Calculated properties

AlGaB2N4 in P3m1 by PET-MAD-S 1.6 (machine-learned potential) (remark: without LO-TO splitting) -> ω_max(Γ) 1223 cm⁻¹